Calculated properties

three-Ga-backed As dangling-bond trap near the HfO2-on-GaAs(110) interface, 1.2 Å into the GaAs from interface 2, the lower (110) face of GaAs against HfO2, total charge +1, reaction: As-H → bare As + H in a nearby bond by r²SCAN + transition-state theory with a kT/h prefactor (remark: one path at one site in one model; the bonds that change differ from those named; a carrier stays in the bands, so the reacting atoms have another charge; not checked against measurements) -> log₁₀ of the forward reaction rate (s⁻¹) including zero-point energy at 125 °C -3.1, log₁₀ of the forward reaction rate (s⁻¹) including zero-point energy at 400 °C 3.7, log10 kr (s⁻¹, ZPE-corrected, T = 125 °C) -3.2, log10 kr (s⁻¹, ZPE-corrected, T = 400 °C) 3.6
zinc-blende Si0.5Ge0.5, pair made of F at an interstitial site and O at an interstitial site, ordered alloy host, Cs-symmetric defect with charge +1 by DFT (r2SCAN) -> O-Si bond distance at the defect in the 64-site cell with one k-point 1.608 angstrom, F-Si bond distance at the defect in the 64-site cell with one k-point 1.667 angstrom, net spin magnetic moment 0 μB
Si(100)-(2×1) with every dimer capped by one OH and one H, the OH groups aligned on one side of the row, surface Si atom (bonded to H and 2 Si, and to C of the adsorbate; 1.4 Å below the adsorbate-free surface's top heavy atom) beside reacted COS (inserted into a surface Si-Si bond), θ = 0.85 nm⁻² by r²SCAN+rVV10 (remark: the surface is metastable, as it has a lower form; other products may be lower) -> bonded Si–H distance 1.49 angstrom, minimum Si–Si bond length 2.36 angstrom, maximum bond distance r_max(Si–Si) 2.37 angstrom, Si–C bond length to the adsorbate 1.90 angstrom
4H-SiC, pair made of a Si-on-C antisite defect and O at an interstitial site, 4H polytype, charge -2, on the C site with 4 Si at 1.88 to 1.90 Å, atom: O with 4 Si at 1.74 to 2.21 Å, part of the defect by HSE06 ΔSCF on r²SCAN geometries (remark: such values missed their lab check) -> O 1s XPS chemical shift vs. O on the C site (q = +2) -5.54 eV
sapphire (Al2O3), pair made of a La atom occupying an Al lattice site and a Zn atom occupying an Al lattice site, charge 0, spin 1/2, about C1 symmetry, nucleus: Al with 6 O at 1.80 to 1.98 Å, 1.97 Å from the atom with the most spin by DD-PBE0 on HSE06 geometries (remark: the sign means little, as η is near 1) -> ²⁷Al quadrupolar coupling constant 4.14 MHz
a shorted capacitor of wurtzite Al0.67Sc0.33N (0001) between W(110) electrodes, 8 cation planes thick, ordered alloy with zigzag chains of the rarer cation, bcc W strained to fit the film, abrupt single-domain model, with 1 N added for each outermost cation at its top interface, polarized away from the top interface by LDA on r²SCAN+rVV10 geometries (remark: the same calculation in HSE06 missed its lab check; an electrode reconstructed) -> n-type Schottky barrier with polarisation pointing away from the interface 1.96 eV, electron Schottky barrier height with polarization pointing toward the interface 0.99 eV, hole barrier height for polarization directed away from the interface 0.51 eV, Schottky barrier for holes ΦBp (P toward the contact) 1.48 eV
the first intermediate in the aqueous cleavage of the Si-Ge bond of Si(GeH3)(OH)F-GeH3 (a cluster model of SiGe) by OH⁻, 3 further explicit waters, etchant at 1 mol/L, associative path; at this point: adduct by ωB97M-V/SMD//B3LYP-D4 -> Wiberg bond index of the Si–Ge bond to the leaving group 0.88, charge of the central Si in Knizia's intrinsic atomic orbital scheme 1.23 e, IAO atomic charge on the departing Ge atom 0.12 e
amorphous GaZnO_x (Ga/Zn = 1/1), Ga atom (bonded to 4 O; 3.97 Å from the defect) at an O vacancy holding one H (charge -1; as H on metal; the missing O was bonded to 2 Ga and 1 Zn; nearest metals Ga at 1.9 Å, Zn at 2.1 Å, Ga at 2.6 Å, Zn at 3.0 Å and Zn at 3.1 Å) by HSE06 on r²SCAN geometries (remark: such values missed their lab check; a learned potential made the glass; metals trap two of the electrons) -> C_Q(⁷¹Ga) 7.2 MHz